Simulation summary

Compound, Space group, Functional, Result, expt.
Cd displaced from its lattice site in InP at −2.5% strain, -, GGA-PBEsol, pair's relaxation volume -16.5 Å³, -
PtNb4SiSb2, "I4/mcm, No. 140", r²SCAN, net magnetic moment 0.00 μB/atom, -
inverse perovskite barium lithium fluoride, -, HSE, calculated least direct gap 8.78 eV, band gap 9.8 eV
HfK2TeO6, "Fm-3m, No. 225", HSE, calculated band gap 4.45 eV, -